First-principles data

optB88-vdW run on Ta5W3N8 [C2/m] (remark: doubtful: it includes the strain energy of another functional's geometry) finished: WN–TaN mixing energy (P63mc endmembers as reference) = -19.02 meV/atom